| compound | space group | system | theory | remark | result |
|---|---|---|---|---|---|
| tellurantimony (Sb₂Te₃) | - | molybdenum at an interstitial site (Moᵢ) | r2SCAN+rVV10 | - | Bader charge of the Mo atom in charge state +2 0.77 e; Bader charge of the Mo atom in charge state 0 0.51 e |
| B-Ta₂O₅ | - | molybdenum at an interstitial site (Moᵢ) | r2SCAN | - | Bader charge of the Mo atom in charge state 0 1.31 e |
| ordered PbZr₀.₅Ti₀.₅O₃ | #160 | molybdenum replacing titanium (Mo(Ti)) | r2SCAN | - | Bader charge of the Mo atom in charge state +2 2.91 e; Bader charge of the Mo atom in charge state +1 2.64 e; Bader charge of the Mo atom in charge state 0 2.36 e; Bader charge of the Mo atom in charge state -1 2.02 e |
| hexagonal La₂O₃ | - | molybdenum replacing lanthanum (Mo(La)) | r2SCAN | - | Bader charge of the Mo atom in charge state +3 2.79 e; Bader charge of the Mo atom in charge state +2 2.49 e; Bader charge of the Mo atom in charge state +1 2.16 e; Bader charge of the Mo atom in charge state -1 1.32 e; Bader charge of the Mo atom in charge state -2 0.93 e; Bader charge of the Mo atom in charge state -3 0.65 e |
| h-BN | - | molybdenum at an interstitial site (Moᵢ) | r2SCAN+rVV10 | - | Bader charge of the Mo atom in charge state +2 1.33 e; Bader charge of the Mo atom in charge state +1 1.05 e; Bader charge of the Mo atom in charge state 0 0.66 e; Bader charge of the Mo atom in charge state -2 0.43 e |
| rutile GeO₂ | - | molybdenum replacing germanium (Mo(Ge)) | r2SCAN | - | Bader charge of the Mo atom in charge state +2 2.95 e; Bader charge of the Mo atom in charge state +1 2.68 e; Bader charge of the Mo atom in charge state 0 2.38 e |
| cubic SrTiO3 | Pm-3m | Mo on Sr's site | r2SCAN | - | Bader charge of the Mo atom in charge state +4 2.84 e; Bader charge of the Mo atom in charge state +3 2.54 e; Bader charge of the Mo atom in charge state +2 2.21 e |
| rhombohedral NbLiO₃ | #161 | molybdenum replacing niobium (Mo(Nb)) | r2SCAN | - | Bader charge of the Mo atom in charge state +1 2.89 e; Bader charge of the Mo atom in charge state 0 2.66 e; Bader charge of the Mo atom in charge state -1 2.42 e; Bader charge of the Mo atom in charge state -2 2.16 e |
| tetragonal BaTiO3 | P4mm | interstitial Mo | r2SCAN | the perfect host is probably unstable at 0 K | Bader charge of the Mo atom in charge state +6 2.63 e; Bader charge of the Mo atom in charge state +5 2.40 e; Bader charge of the Mo atom in charge state +4 2.09 e; Bader charge of the Mo atom in charge state +3 1.75 e; Bader charge of the Mo atom in charge state +2 1.46 e; Bader charge of the Mo atom in charge state +1 1.28 e |
| wurtzite BeO | - | molybdenum replacing beryllium (Mo(Be)) | r2SCAN | - | Bader charge of the Mo atom in charge state +4 2.81 e; Bader charge of the Mo atom in charge state +3 2.54 e; Bader charge of the Mo atom in charge state +2 2.20 e; Bader charge of the Mo atom in charge state -1 0.84 e; Bader charge of the Mo atom in charge state -2 0.23 e; Bader charge of the Mo atom in charge state -3 -0.55 e |
| rhombohedral YOF | #166 | molybdenum replacing yttrium (Mo(Y)) | r2SCAN | - | Bader charge of the Mo atom in charge state +3 2.88 e; Bader charge of the Mo atom in charge state +2 2.59 e; Bader charge of the Mo atom in charge state +1 2.25 e; Bader charge of the Mo atom in charge state 0 1.92 e; Bader charge of the Mo atom in charge state -1 1.39 e; Bader charge of the Mo atom in charge state -2 0.93 e |
| 1T-HfS₂ | #164 | molybdenum at an interstitial site (Moᵢ) | r2SCAN+rVV10 | this charge state isn't settled | Bader charge of the Mo atom in charge state +3 1.47 e; Bader charge of the Mo atom in charge state +2 1.26 e; Bader charge of the Mo atom in charge state 0 0.96 e |
| ScAl7N8 | Cm | Mo on Sc's site, an ordered alloy | r2SCAN | this charge state isn't settled | Bader charge of the Mo atom in charge state 0 1.47 e |
| FeSi-type RuSi | - | molybdenum at an interstitial site (Moᵢ) | r2SCAN | may be far off, from a poor partition | Bader charge of the Mo atom in charge state +3 0.52 e; Bader charge of the Mo atom in charge state +2 0.50 e |
| hexagonal CdS | - | molybdenum at an interstitial site (Moᵢ) | r2SCAN+rVV10 | this charge state isn't settled | Bader charge of the Mo atom in charge state +2 1.14 e |
| cubic ZnTe | - | molybdenum at an interstitial site (Moᵢ) | r2SCAN+rVV10 | - | Bader charge of the Mo atom in charge state +3 0.91 e; Bader charge of the Mo atom in charge state +1 0.53 e; Bader charge of the Mo atom in charge state 0 0.35 e |
| rutile SnO2 | P42/mnm | interstitial Mo | r2SCAN | the guest may have taken a host atom's site | Bader charge of the Mo atom in charge state +6 2.83 e; Bader charge of the Mo atom in charge state +5 2.57 e; Bader charge of the Mo atom in charge state +4 2.28 e |
| B4 ZnO | - | molybdenum at an interstitial site (Moᵢ) | r2SCAN | the guest may have taken a host atom's site; this charge state isn't settled | Bader charge of the Mo atom in charge state +6 2.79 e; Bader charge of the Mo atom in charge state +5 2.51 e; Bader charge of the Mo atom in charge state +4 2.17 e |
| YAl3N4 | Cm | Mo on Y's site, an ordered alloy | r2SCAN | this charge state isn't settled | Bader charge of the Mo atom in charge state 0 1.41 e |
| B-Nb₂O₅ | #15 | molybdenum at an interstitial site (Moᵢ) | r2SCAN | the guest may have taken a host atom's site | Bader charge of the Mo atom in charge state +5 2.70 e |
| ordered In₀.₁₂₅Al₀.₈₇₅N | #8 | molybdenum replacing indium (Mo(In)), ordered alloy | r2SCAN | - | Bader charge of the Mo atom in charge state +3 2.32 e; Bader charge of the Mo atom in charge state +2 2.08 e; Bader charge of the Mo atom in charge state +1 1.82 e; Bader charge of the Mo atom in charge state 0 1.45 e; Bader charge of the Mo atom in charge state -1 1.11 e |
| anatase TiO₂ | - | molybdenum at an interstitial site (Moᵢ) | r2SCAN | - | Bader charge of the Mo atom in charge state +6 2.83 e; Bader charge of the Mo atom in charge state +5 2.52 e; Bader charge of the Mo atom in charge state +3 2.01 e |